An aluminum-on-beryllium substitution in Be₂Ge₂AsP₃ (C2) was studied in DFT-HSE06, where its E(0/+) - E_VBM equals 1.44 eV and its E_CBM - E(0/+) equals 0.04 eV.
Within DFT-r2SCAN, a (111)-oriented half-Heusler ScNiSb surface (Sb-terminated, with Ni beneath, from the bulk band edges) is found to have a CBM depth below vacuum of 4.58 eV.